Computed values

## α-quartz silica, carbon at an interstitial site (C_i), charge -1, spin 1/2, about C1 symmetry, nucleus: O with 2 Si at 1.61 to 1.63 Å, 2.87 Å from the atom with the most spin, the higher in isotropic coupling's size of 2 such
r²SCAN on HSE06 geometries results
electric quadrupole interaction constant eQV_zz/h of O-17: -4.79 MHz
site spin magnetisation (Voronoi-cell integration): 0.021 electrons

## monoclinic hafnium oxide [#14], manganese-on-hafnium substitution (MnHf), charge +1, spin 2, about C1 symmetry, nucleus: O with 3 Hf at 2.05 to 2.14 Å, 5.19 Å from the atom with the most spin
HSE06 results
remark: the ground state is unsure; the sign means little, as η is near 1
electric quadrupole interaction constant eQV_zz/h of O-17: -0.72 MHz
asymmetry parameter η: 0.95

## sapphire (alumina), indium-on-aluminum substitution (InAl), charge -1, spin 1/2, about C3 symmetry, nucleus: O with 4 Al at 1.80 to 2.03 Å, 4.23 Å from the atom with the most spin, mean of 3 alike
DD-PBE0 on HSE06 geometries results
remark: this charge is never the stable one; the sign means little, as η is near 1
electric quadrupole interaction constant eQV_zz/h of O-17: -2.28 MHz

## monoclinic zirconia, arsenic-on-oxygen substitution (AsO), charge +2, spin 1/2, on the O site with 3 Zr at a mean 2.09 Å, about C1 symmetry, nucleus: O with 4 Zr at 2.05 to 2.34 Å, 2.57 Å from the atom with the most spin
r²SCAN on HSE06 geometries results
remark: this charge is never the stable one
electric quadrupole interaction constant eQV_zz/h of O-17: -1.27 MHz
site spin magnetisation (Voronoi-cell integration): 0.027 electrons